Computed values

formula & space group & system & functional & E_surf [J/m^2] \\
\hline
Na3GdBr6 & P21/c & (011) surface & r2SCAN+rVV10 & 0.28 \\
Cu4Zn3Ga2 & R-3m & (10-17) surface & r2SCAN & 1.14 \\
Ga4SnO8 & C2/m & (20-1) surface & r2SCAN & 0.83 \\
MnPd3Cu4 & Im-3m & (100) surface & r2SCAN & 1.76 \\
NiIr3 & I4/mmm & (112) surface, spin-paired calculation & r2SCAN & 2.40 \\
Pt5ZnAs & P4/mmm & (113) surface & r2SCAN & 1.43 \\
ScPt6Sb & P4/mmm & (112) surface & r2SCAN+rVV10 & 1.81 \\
Hf5TaC6 & C2/m & (131) surface & r2SCAN & 1.79 \\
SrH(OH) & P21/m & (101) surface & r2SCAN & 0.34 \\
Mo2IrB2 & Pnnm & (221) surface & PBEsol & 2.73 \\
TiCuAl & Amm2 & (211) surface & r2SCAN & 1.99 \\
ilmenite-type MnSnO3 & R-3 & (0001) surface & r2SCAN+U+rVV10 & 0.95 \\